First-principles data

With PBE0-D3(BJ) on r2SCAN+rVV10 geometries, we obtain for one triplet O2 molecule in vitreous GeSe₂ (lowest-energy solute site in one amorphous cell, centred 3.32 Å from the nearest atom of the solute-free host, minimum solute–host separation r(O–Se) = 3.17 Å) (remark: not checked against measurements; a learned potential made the glass; the search can miss sites where the gas takes an electron or reacts) a gas insertion energy E_ins (w.r.t. the free gas, negative for binding) of -0.11 eV.
Calculations on chlorine trapped by the tungsten vacancy in CW₂ (P3̄1m) (Cl at W vacancy, 3 W and 5 C neighbours, host C displaced off lattice sites, vacancy formation included, Cl from HCl releasing H₂, elemental W reference) with PBEsol on rescaled r2SCAN geometries (remark: not checked against measurements) yield an E_sol (no ZPE) of 4.01 eV and an impurity solution energy after r2SCAN zero-point correction of 4.03 eV.
Calculations on an ordered monolayer of the amine C10H6F17N (R-NH2 → RNH2*, R = 1H,1H,2H,2H-perfluorodecyl) on clean NiAl(110) surface with rev-vdW-DF2 (remark: this kind of calculation missed its lab check) yield a surface density that minimises the energy per adsorbed molecule (2.47, 2.89 and 3.46 compared) of 2.47 molecules/nm².
With HSE06-D3(BJ) on r2SCAN+rVV10 geometries, we obtain for SnSSe over PtSe₂ (S, Sn and Se planes from the bottom up) under AbC AcB-to-AbC BaC sliding (site order bottom to top, uppercase = anion, coherently strained layers) (remark: not checked against measurements) a change in electrostatic potential difference across the slab (vacuum above minus vacuum below) of -154.3 mV and a 2D ferroelectric polarization (half the magnitude of the out-of-plane dipole change per area on switching) of 0.683 pC/m.
Calculations on a germanium-for-silicon substitution neighboring an oxygen vacancy (Ge_{Si}–V_{O}) in α-quartz O₂Si (net spin moment: 1 μB for charge +1, 0 μB for charge 0, metastable defect configuration for charge +1) with HISS (remark: one charge is never the lowest (negative U); such values missed their lab check) yield an emission bandwidth at 0 K for electron capture by a center of charge +1 of 0.78 eV.
With RPBE//rev-vdW-DF2, we obtain for the reaction MoH2Cp2* → MoHCp2* + H* on Mo(111) (remark: an adsorbate's ring lies on the surface, and has nearly left its metal; it probably has a faster way to split) a reaction barrier measured from the adsorbed reactant of 0.01 eV.
Calculations on Co migration by the interstitial mechanism in monoclinic ZrO2 (P21/c) (path: the lowest for long-range travel within one plane, charge +3) with HSE (remark: a change of spin could lower the barrier; a rival form or path lies close; the supercell may bias an open shell's anisotropy; not checked against measurements) yield a lowest principal value of the migration dipole tensor, P_saddle − ⟨P_ground⟩ with the ground state averaged over its orientations (positive when it dilates the lattice) of 5.7 eV, an intermediate principal component of the activation elastic dipole, saddle point minus orientation-averaged ground state (positive if it expands the crystal) of 17.4 eV and a largest principal value of the saddle-point elastic dipole tensor relative to the orientationally averaged ground-state dipole tensor (positive for lattice expansion) of 29.2 eV.
With G0W0@ωB97X-D3(BJ)//ωB97X-D3(BJ), we obtain for gaseous Te(NH2) (name: amidotellurium) (remark: not checked against measurements) a binding energy of occupied level 7, counted from the highest, with levels of like energy grouped of 13.6 eV, a binding energy of occupied level 8, counted from the highest, with levels of like energy grouped of 17.3 eV, a binding energy of occupied level 9, counted from the highest, with levels of like energy grouped of 18.9 eV, a binding energy of occupied level 10, counted from the highest, with levels of like energy grouped of 19.8 eV and a binding energy of occupied level 11, counted from the highest, with levels of like energy grouped of 27.1 eV.
With r2SCAN+rVV10, we obtain for the reaction AlMe2(OiPr) → AlMe(OiPr)* + Me* (dissociative adsorption) on uncovered (101̄0) face of ZnO in the wurtzite structure (surface supercell of 1.34 nm²) a q_Bader of the reacting Zn atom at the TS of 1.14 e, a q_Bader of the reacting O atom at the TS of -1.50 e, a q_Bader of the reacting Al atom at the TS of 2.46 e and a q_Bader of the reacting C atom at the TS of -0.39 e.
With r2SCAN with half a core hole, we obtain for an O atom (neighbours Zn at 1.91 Å (which has 4 O), Ga at 1.95 Å (5 O), Zn at 2.01 Å (4 O), Zn at 2.02 Å (5 O)) in Ga-Zn-O in the amorphous phase (Ga:Zn at. ratio 1:2) (no defects, quench #4, broadening = 1 eV, energy calibrated to expt. ZnO peak) (remark: not checked against measurements; a learned potential made the glass) an oxygen K-edge photoabsorption cross section at peak 1 of 4 of 1.08 Mb, an absolute height of the 2nd of 4 peaks in the oxygen K-edge absorption spectrum of 1.02 Mb, an O K-edge NEXAFS cross section at the 3rd of 4 maxima of 0.93 Mb and an O K-edge XAS intensity at the top of peak 4 of 4 (as a cross section) of 0.67 Mb.
Calculations on Al on In's site next to Mo on In's site in bixbyite In2O3 (Ia-3) (charge +3, C1 symmetry) with r²SCAN (remark: the structure may be metastable in r2SCAN; further local modes may be missing) yield a smallest bond length r(Al–O) at the defect centre of 1.860 Å and a net spin magnetic moment of 0 μ_B.
Calculations on substitutional nitrogen (N_O) with additional hydrogen near the a-HfO₂/a-In₃GaZn₂O₈ heterointerface (6.4 angstroms inside the In₃GaZn₂O₈ (amorphous) from interface 1) with TASK (remark: one site in one model; a metastable level in HSE06; the glass itself may hold the carrier; the passivant doesn't stay bonded at the defect; includes a wider rearrangement of the stack; its depth differs with its charge; the same calculation in HSE06 missed its lab check) yield a thermodynamic transition level ε(+6/+5) relative to the valence band maximum of amorphous In₃GaZn₂O₈ of 0.00 eV and a thermodynamic transition level ε(+3/+2) relative to the valence band maximum of amorphous In₃GaZn₂O₈ of 1.26 eV.
With HSE, we obtain for a rhodium-for-gallium substitution (Rh_{Ga}) in GaInO₄Zn (P2/m) (Ga and Zn ordered in rows, charge 0, spin 1, about Cs symmetry, nucleus: O with 1 Ga at 1.87 Å, 2 Zn at 1.97 to 2.25 Å and 1 Rh at 2.05 Å, 2.05 Å from the atom with the most spin, mean of 2 alike) an isotropic ¹⁷O HFCC of -28.5 MHz, an anisotropic part b of the ¹⁷O hyperfine interaction (A∥ = a_iso + 2b) of -6.31 MHz, an e²qQ/h for ¹⁷O of 5.38 MHz, an EFG asymmetry (Vxx − Vyy)/Vzz of 0.42, a Voronoi spin population of the atom of 0.143 electrons and a s-orbital spin population in the atom's PAW sphere of 0.007 electrons.
With HSE, we obtain for a carbon-for-oxygen substitution neighboring a gallium-for-aluminum substitution (C_{O}–Ga_{Al}) in alpha-Al₂O₃ (charge +3, spin 1/2, about C1 symmetry, nucleus: O with 1 C at 1.42 Å and 3 Al at 1.95 to 2.08 Å, 1.42 Å from the atom with the most spin) an isotropic ¹⁷O HFCC of -9.49 MHz, an anisotropic part b of the ¹⁷O hyperfine interaction (A∥ = a_iso + 2b) of -14.0 MHz, an e²qQ/h for ¹⁷O of -7.78 MHz, an EFG asymmetry (Vxx − Vyy)/Vzz of 0.22, a Voronoi spin population of the atom of 0.073 electrons and a s-orbital spin population in the atom's PAW sphere of 0.001 electrons.
Calculations on the gas-phase conversion of SiH₃N(CH₃)₂ to SiH₃OCH₂CH₃ via protonolysis by CH₃CH₂OH with release of HN(CH₃)₂ with transition-state theory with Eckart tunneling on CCSD(T)//ωB97X-D3(BJ) (remark: the same calculation in ωB97M-V missed its lab check on rates) yield a log10 of the high-pressure-limit rate constant (cm³ molecule⁻¹ s⁻¹) at 100 °C of -23.1, a log10 of the high-pressure-limit rate constant (cm³ molecule⁻¹ s⁻¹) at 200 °C of -21.5, a log10 of the high-pressure-limit rate constant (cm³ molecule⁻¹ s⁻¹) at 300 °C of -20.5 and a log10 of the high-pressure-limit rate constant (cm³ molecule⁻¹ s⁻¹) at 400 °C of -19.7.
Calculations on V_O + F near the interface of a-ZrO₂ on a-Al₂O₃ (0.1 angstroms inside the Al₂O₃ (amorphous) from interface 1) with HSE (remark: one site in one model; the glass itself may hold the carrier; this method missed its lab check) yield a thermodynamic transition level ε(+2/+1) relative to the valence band maximum of amorphous ZrO₂ of 0.56 eV and a thermodynamic transition level ε(+1/0) relative to the valence band maximum of amorphous ZrO₂ of 4.62 eV.
Calculations on a C vacancy with added 4 H near the interface of nitrided SiO2 on the polar faces of 4H-SiC (d = 3.8 Å into 4H-SiC, interface 1, 4H-SiC (0001) (Si face)/nitrided SiO₂) with HISS (remark: one site in one model; the same calculation in HSE06 missed its lab check) yield a position of the +2/0 charge transition level relative to the valence-band maximum of 4H-SiC of 0.97 eV.
Calculations on the gas-phase protolysis Ni(CH2CHCH2)Cp + HBr → NiCpBr + CH3CHCH2 with ωB97M-V//ωB97X-D3(BJ) (remark: this method missed its lab check on transition metals' reaction enthalpies) yield an enthalpy change from reactants to products at 298 K of -90.0 kJ mol⁻¹, a Gibbs free energy change for the reaction at 100 °C and 1 bar of -106.8 kJ mol⁻¹, a Gibbs free energy change for the reaction at 200 °C and 1 bar of -110.8 kJ mol⁻¹, a Gibbs free energy change for the reaction at 300 °C and 1 bar of -114.5 kJ mol⁻¹ and a Gibbs free energy change for the reaction at 400 °C and 1 bar of -117.9 kJ mol⁻¹.
With r²SCAN, we obtain for a gallium dangling bond back-bonded to three N atoms with an Cl atom added, near the interface of SiO₂ on GaN(11̄00) (at a depth of 0.6 Å in the GaN from interface 1) (remark: one site in one model; one charge is only metastable; a lower structure may be missing; the passivant also bonds to other atoms; its depth differs with its charge; the same calculation in HSE06 missed its lab check) an Et − Ev (+2/+1), GaN of -0.53 eV and an Et − Ev (+2/0), GaN of -0.37 eV.
With HSE, we obtain for an iridium-for-aluminum substitution (Ir_{Al}) in ordered AlSb₀.₅As₀.₅ (P4̄m2) (ordered phase of the alloy) a distance between Ir and its nearest neighbor As in the +1 charge state of 2.40 Å, a magnitude of the Ir displacement from its lattice site for defect charge +1 of 0.21 Å, a distance between Ir and its nearest neighbor As in the 0 charge state of 2.40 Å, a magnitude of the Ir displacement from its lattice site for defect charge 0 of 0.32 Å, a distance between Ir and its nearest neighbor As in the -1 charge state of 2.42 Å and a magnitude of the Ir displacement from its lattice site for defect charge -1 of 0.28 Å.
Calculations on the recoil ejection of Si from the surface of β-Si₃N₄ (101̄0), starting from the bare surface, with 3 O in place of 2 N at 3.0 per nm² (surface-normal outward recoil, Si with 1 Si-N / 3 Si-O bonds to the surface, 1.04 Å below the topmost atom, lateral cell 1.32 nm², 0 K) with r2SCAN molecular dynamics (remark: not checked against measurements; it probably has to squeeze past another atom) yield a threshold energy for recoil ejection of 21.2 eV and a threshold recoil energy as a multiple of the removal energy without relaxation of 1.15.
With HSE06 on r2SCAN+rVV10 geometries, we obtain for polar orthorhombic (Pca21) HfO₂ with La on 6.25% of the cation sites and compensating vacancies on 1.56% of the O sites (in-plane lattice fixed to the polar phase's (001) plane at -2% biaxial strain, most stable orientation of this phase, one Hf₃₀La₂O₆₃ special quasirandom structure) (remark: not checked against measurements) a computed energy band gap (counting any defect levels) of 5.1 eV.
Calculations on a CH₃-treated Ga dangling bond (N3 back-bonded) near the Si₃N₄/GaN interface on the polar faces (at a depth of 0.6 Å in GaN, measured from interface 1 between its Ga face (0001) and Si₃N₄) with r²SCAN (remark: one site in one model; shallow levels aren't counted; a lower structure may be missing; the carrier is trapped on other atoms nearby; its depth differs with its charge) yield an equilibrium trap charge state with the Fermi level at Ev of GaN of 1 e and a stable defect charge state at EF = EC of GaN of 0.00 e.
With LAK on r2SCAN geometries, we obtain for a Zn atom (bonded to 5 O; to 4 O without the defect; 3.97 Å from the defect) at an O vacancy holding two H (charge 0; as two H on metals; the missing O was bonded to 4 In; nearest metals In at 2.2 Å, In at 2.3 Å, In at 2.4 Å, In at 2.8 Å and Zn at 3.0 Å) in amorphous InGaZnO_x (In/Ga/Zn molar ratio 2/1/3) (remark: such values missed their lab check; a learned potential made the glass) a ⁶⁷Zn quadrupolar coupling constant C_Q of -32.5 MHz.
With DD-PBE0 on HSE06 geometries, we obtain for a strontium-for-hafnium substitution neighboring an oxygen vacancy (Sr_{Hf}–V_{O}) in ordered Hf₀.₅Zr₀.₅O₂ (Pc) (polar orthorhombic phase, Hf and Zr in alternate (001) planes, charge -1, spin 1/2, on the O site with 2 Hf and 1 Zr at a mean 2.11 Å, about C1 symmetry, nucleus: O with 2 Hf at 2.09 to 2.33 Å and 2 Zr at 2.16 to 2.24 Å, 2.24 Å from the atom with the most spin) (remark: the sign means little, as η is near 1) an e²qQ/h for ¹⁷O of -0.99 MHz.
Calculations on a rhenium-for-silicon substitution (Re_{Si}) in 4H-CSi (P6₃mc) (4H polytype, charge +2, spin 1/2, on the quasi-cubic site of Si, about C1 symmetry, nucleus: Si with 4 C at 1.86 to 1.93 Å, 3.11 Å from the atom with the most spin) with PBEsol on HSE06 geometries (remark: the isotropic part lacks core polarization) yield a ²⁹Si a_iso of -32.4 MHz and an anisotropic ²⁹Si hyperfine constant b (A∥ = a + 2b) of -2.69 MHz.
Calculations on K solute in Hf (P6₃/mmc) with RPBE on r2SCAN geometries (remark: the same calculation in r2SCAN missed its lab check on differences between solutes) yield an equilibrium vacancy-mechanism diffusion activation energy Q, measured from its lowest-energy site of 2.84 eV.
Calculations on the gas-phase abstraction Al(CH3CH(CH3)O)(CH3)2 + NH2 → Al(CH3C(CH3)O)(CH3)2 + NH3 with r2SCAN-D4//ωB97X-D3(BJ) yield an enthalpy change from reactants to products at 298 K of -67.2 kJ mol⁻¹.
Calculations on a beryllium-for-boron substitution neighboring a carbon-for-arsenic substitution (Be_{B}–C_{As}) in zinc blende AsB (lowest-energy configuration for each charge state) with HSE (remark: not checked against measurements) yield an algebraically smallest eigenvalue of Pij, the elastic dipole tensor, in the -1 charge state with EF at the valence-band edge (positive if the crystal expands) of -10.3 eV, an intermediate principal double-force moment of the defect (elastic dipole, positive = expansive), charge -1, Fermi level at the top of the valence band of -9.1 eV and a maximum eigenvalue of the elastic dipole tensor Pij for q = -1 and EF = E_VBM (positive = expansive) of -9.1 eV.
Calculations on Br_S-doped cubic ZnS (F-43m) at 1.56% S-site occupancy (4.0×10^20 cm^-3) (periodically repeated neutral dopants, lattice constants fixed at the undoped r2SCAN values, no SOC) with TASK on r2SCAN geometries (remark: not checked against measurements) yield an electron Fermi energy (EF − Ec) with the donors replaced by host atoms and their electrons compensated by jellium of 0.641 eV.
With r2SCAN+rVV10, we obtain for the reaction Al-O + H2 → Al-H + H-O of one molecule with one Al-O bond in vitreous Al₃O₃N (at one 1.78 Å bond picked for a low product, with the attacked Al bonded to 4 O and 1 N, and the leaving O to 3 Al at angles of 131° and 134° to the bond, at the transition state) (remark: a learned potential made the glass; other bonds change too; the attacked bond doesn't fully break) an Al(attacked)–O(leaving) distance of 1.91 Å, an internuclear distance r between the target aluminum and the molecule's hydrogen atom that attacks it of 2.07 Å, a H–H separation between the attacking and transferring atoms of the molecule of 1.40 Å and a distance d(O–H) between the leaving and transferred atoms of 1.00 Å.
With DD-r2SCAN, we obtain for a cobalt-for-zinc substitution (Co_{Zn}) in TeZn (F4̄3m) (total magnetization (μB): 3 for q = 0, 2 for q = -1) (remark: such barriers missed their lab check, and real ones can be far lower) a Marcus barrier for electron capture in charge state 0 of 0.76 eV.